{"compound": "MoₓW₁₋ₓTe₂ (x = 0.25)/HfSe₂ van der Waals heterostructure", "method": "r2SCAN+rVV10 with HSE06 band edges", "remark": "unreliable, as it has next to no gap; this method failed a lab check: barrier for holes", "hole barrier from HfSe₂ into Mo₀.₂₅W₀.₇₅Te₂ [eV]": -0.965}
{"compound": "rhombohedral Ni₃Se₂ (10-11)/tetragonal TeO₂ (101) interface", "method": "r2SCAN+rVV10 with HSE06 band edges", "remark": "this method failed a lab check: a barrier's change between two metals on one substrate", "n-type Schottky barrier [eV]": 1.43, "p-type Schottky barrier [eV]": 2.70}
{"compound": "AlTc/a-ZrO₂ interface", "method": "DFT (r2SCAN)", "remark": "a learned potential made the glass", "vacuum work function of the electrode cleaved from the insulator [eV]": 4.17, "unrelaxed W_sep [J/m2]": 2.58}
{"compound": "film of rhombohedral Ti₅Al₂C₃ (0001) on monoclinic HfS₃ (001)", "method": "r2SCAN+rVV10", "minimum interfacial distance [Å]": 2.31, "interface dipole Δ [eV]": 0.343}
{"compound": "film of tetragonal TiAl (101) on orthorhombic AlTaO₄ (010)", "method": "r2SCAN+rVV10", "remark": "this method failed a lab check: work of separation", "W_sep [J/m2]": 1.72}
{"compound": "Ni₃Te₂", "space_group": "P2₁/m", "method": "r2SCAN+rVV10", "net spin moment [μ_B/atom]": 0.06}
{"compound": "L12 HfAl₃", "method": "DFT (r2SCAN)", "calculated band gap [eV]": 0.00, "observed": "HfAl3 (I4/mmm): band gap 0 eV (metallic, no gap)"}
{"compound": "Mo(110) on Ga2O3(0001) (corundum structure)", "method": "r2SCAN+rVV10", "interface spacing [Å]": 1.93}